Calculated properties

## Al-terminated NiAl(100) surface with one Al atom at 5.7 Å depth replaced by Mo
rev-vdW-DF2 results
height h of Mo above the top atoms of the bare surface: -5.71 angstrom
distance of Mo from the ideal lattice position: 0.02 angstrom
distance between Mo and the closest Ni atom: 2.51 angstrom
distance between Mo and the closest Al atom: 2.87 angstrom
Bader charge of the molybdenum atom: 0.38 e
largest shift in a host atom's position: 0.06 angstrom